Computed values

Calculations on the hydrogen–hydrogen complex ($\mathrm{H_{i}}$–$\mathrm{H_{i}}$) in rutile titanium dioxide (P4$_2$/mnm, #136) (charge 0, spin 1, about C1 symmetry, nucleus: Ti with 6 O at 1.99 to 2.04 Å, 7.49 Å from the atom with the most spin) with PBEsol on HSE06 geometries (remark: hardly checked against measurements for such a metal; the orbital term is left out, and may be large) yield an axial component of the ⁴⁷Ti hyperfine tensor, (A∥ − a$_{iso}$)/2 of 3.13 MHz.